DFT results

dissociation of adsorbed MoOF4 into adsorbed MoOF3 and F on CO-precovered Mo(110) (10.7 CO per nm²), supercell area of 1.12 nm² by harmonic transition-state theory on r2SCAN+rVV10//rev-vdW-DF2 (remark: the same calculation in rev-vdW-DF2 missed its lab check on clean surfaces' barriers; a ligand has nearly left the adsorbed molecule; may be too fast, as any rise to the separated fragments isn't counted) → log10 of the forward rate constant in s⁻¹ at 200 °C 9.1, log10 of the forward rate constant in s⁻¹ at 300 °C 9.7, log10 of the forward rate constant in s⁻¹ at 400 °C 10.2
wurtzite gallium nitride, Os at the Ga position, charge +2, spin 1/2, about Cs symmetry, nucleus: Ga with 4 N at 1.93 to 2.03 Å, 3.27 Å from the atom with the most spin, mean of 2 alike by HSE → ⁶⁹Ga quadrupolar coupling constant C_Q 24.8 MHz, η_EFG 0.05, Voronoi spin population of the atom 0.007 electrons, local s-channel spin population (PAW-sphere projection) 0.001 electrons, integrated p spin density inside the atomic PAW sphere 0.006 electrons, d contribution to the site's PAW-sphere spin magnetisation 0.002 electrons
H abstraction from the hfac ligand, Ir(hfac)(CO)2* → Ir(CF3C(O)CC(CF3)O)(CO)2* + H*, on NH-covered Ir(211) (7.7 nm⁻²), 1.82 nm² cell, hfac: hexafluoroacetylacetonate by harmonic transition-state theory on rev-vdW-DF2 (remark: this method missed its lab check on clean surfaces' barriers; an adsorbed state may be short-lived; it may split as it lands; the barrier may be far too high, as the path may not begin at the reactant's lowest pose; may be too fast, as any rise to the separated fragments isn't counted) → log10 of the forward rate constant in s⁻¹ at 200 °C -1.3, log10 of the forward rate constant in s⁻¹ at 300 °C 1.0, log10 of the forward rate constant in s⁻¹ at 400 °C 2.7
α-cristobalite SiO2(101) slab with single (Q3) silanols at a coverage of 4.9 nm⁻², surface O atom (bonded to Si, and to Fe of the adsorbate; 0.3 Å below the adsorbate-free surface's top heavy atom) beside the adsorbed product of the step O-H* + Fe(iPr-amd)2 → O-Fe(iPr-amd)* + HiPr-amd (iPr-amd = N,N'-diisopropylacetamidinato), coverage 0.61 × 10¹⁴ cm⁻² by r2SCAN on r2SCAN+rVV10 geometries (remark: the product may have lower forms) → ground-state partial charge on O from Bader analysis -1.49 e, O Bader charge (core-hole state, incl. hole charge) -0.85 e
first intermediate in the aqueous cleavage of the Ge-O bond of Ge(OH)3-OSiH3 (a cluster model of SiGe's oxide) by water, 6 further explicit waters, in pure water, associative path; at this point: adduct by ωB97M-V/SMD//B3LYP-D4 → Wiberg bond index (WBI) for the Ge-O bond to the departing group 0.63, IAO atomic charge at the Ge centre 1.73 e, partial charge on the leaving oxygen from intrinsic atomic orbital analysis -1.01 e
amorphous In-Ga-Zn oxide (In:Ga:Zn = 1:4:1), In atom (neighbours O at 2.12, 2.13, 2.16 and 2.27 Å; H at 1.77 Å; nearest metal Ga at 3.17 Å; 1.77 Å from the defect) at an O vacancy holding two H (charge 0; as two H on metals; the missing O was bonded to 1 In, 1 Ga and 1 Zn; nearest metals Ga at 1.7 Å, Zn at 2.1 Å, In at 2.3 Å, Ga at 3.3 Å and Ga at 3.7 Å) by HSE06 on r2SCAN geometries (remark: such values missed their lab check, which had only other elements; a learned potential made the glass) → QCC C_Q for In-115 336 MHz, quadrupolar asymmetry 0.68
copper (No. 225), periodically ordered alloy containing 1 Mo_Cu per 16 Cu lattice sites, neutral Im-3m Cu15Mo cell, [110] uniaxial tensile loading, all other stresses relaxed to zero by r²SCAN (remark: run without spin, though a magnetic state lies lower at the highest stress) → spacing of the Cu-Cu neighbours stretched most by the load at 7.5% strain in tension 2.763 Å, spacing of the Cu-Cu neighbours stretched most by the load at 8.1% strain in tension 2.783 Å, spacing of the Cu-Cu neighbours stretched most by the load at 8.8% strain in tension 2.802 Å, spacing of the Cu-Cu neighbours stretched most by the load at 10% strain in tension 2.840 Å
the aqueous cleavage of the Si-O bond of Si(OH)2-O in the ring Si(OH)2O(SiH2O)3 (a cluster model of SiO2) by OH⁻ with N(CH3)4⁺, 3 further explicit waters, etchant at 1 mol/L, its parts already together, associative path by ωB97M-V/SMD//B3LYP-D4 (remark: this method missed its lab check; the change with temperature is unreliable) → overall free-energy barrier ΔG‡ (80 °C, largest climb from the reactants or any earlier minimum) 53.3 kJ/mol, lg(k/s⁻¹) per bond from Eyring theory at 80 °C and c(preassociated etchant) = 1 mol/L 5.0
2H-tungsten diselenide (No. 194), interstitial H atom, overall spin moment 0 μB when the defect charge is +1, 1 μB when it is 0 by DD-r2SCAN (remark: from an extrapolated curve; such values missed their lab check) → relaxation energy in charge state 0, from the equilibrium geometry of charge state +1 0.20 eV, electron–phonon coupling strength (Huang–Rhys factor) in charge state 0, from the geometry of charge state +1 17
H3PO4-aided aqueous reaction of water with the SiO2 model cluster Si(OH)3-OSi(OSiH3)3 that breaks the Si–O bond, 1 M etchant, 3 more waters treated explicitly, associative channel by ωB97M-V/SMD//B3LYP-D4 (remark: this method missed its lab check) → electronic energy change on forming the reactant complex from the isolated reactants -56.3 kJ/mol, electronic energy of the first saddle point (Si–O bond formation) measured from the separated reactants -9.6 kJ/mol, electronic energy ΔE of the addition intermediate referenced to the free reactants -29.7 kJ/mol, electronic energy at the second saddle point (breaking Si···O bond, 2 transfers of H) with the separated reactants taken as zero 5.6 kJ/mol, electronic energy of the post-reaction complex with respect to the separated reactants -41.8 kJ/mol
α-alumina (No. 167), In at the Al position, overall spin moment 1 μB when the defect charge is +1, 0 μB when it is 0 by HISS (remark: from an extrapolated curve; such values missed their lab check) → relaxation energy in charge state +1, from the equilibrium geometry of charge state 0 1.25 eV, electron–phonon coupling strength (Huang–Rhys factor) in charge state +1, from the geometry of charge state 0 20
amorphous phase of In-Ga-Zn-O with 2:1:1 cation stoichiometry, O atom (bonded to 4 In at 2.07 to 2.33 Å), defect-free, melt-quenched sample 8 by r2SCAN with semicore states (remark: such values missed their lab check; a learned potential made the glass; the sign means little, as η is near 1) → nuclear quadrupole coupling constant C_Q of ¹⁷O -1.20 MHz
tetragonal (P42/nmc) Hf0.5Zr0.5O2 with Y on 12.5% of the cation sites and compensating vacancies on 3.12% of the O sites, clamped to the polar phase's (111) plane at +2% biaxial strain, in its own lowest orientation, one quasi-random Hf14Zr14Y4O62 cell by GGA-PBEsol (remark: the same calculation in r2SCAN+rVV10 missed its lab check; the polar phase is strongly distorted; the tetragonal cell is distorted, and is tetragonal only on average) → total energy difference with respect to the Pca2_1 ferroelectric film -24.4 meV per formula unit
Ag substituting for Ni at the Σ3 (111)[1-10] symmetric tilt grain boundary in CsCl-type NiAl, boundary loaded with 3.52 solute atoms per nm² by r2SCAN + Landauer transport (remark: this method missed its lab check on pure metals' clean boundaries; may not be converged) → added area-specific resistance vs. the undoped boundary 0.144 fΩ m², AR 0.844 fΩ m², average probability of electron reflection 47.7 %, ballistic Landauer conductance per unit area 0.5654 ×10¹⁵ S/m²
fragmentation of surface-bound Ta(CH3)3Cl2 into surface-bound Ta(CH3)2Cl2 and CH3 on silicon-terminated TaSi2(10-12) with 11.8 predeposited silicon atoms per square nanometer, supercell area of 1.53 nm² by RPBE//rev-vdW-DF2 (remark: the surface itself rearranges; no saddle, as the path falls straight to the products; further bonds break past the saddle) → maximum energy along the proposed reaction path, relative to the gas-phase reactant 0.71 eV
Ga DB (As_2O back-bonded) near Al2O3/In0.5Ga0.5As(001) with cation termination, 0.5 Å into the In0.5Ga0.5As from interface 2, the lower cation-terminated (001) face of In0.5Ga0.5As against Al2O3, total charge 0, reaction: among the atoms of Ga-H + H′2, a step that breaks In-H and H-H and forms Ga-H, In-O and H-H by r²SCAN (remark: one path at one site in one model; not checked against measurements) → final-state energy relative to the isolated neutral passivated site and gas-phase H2 0.18 eV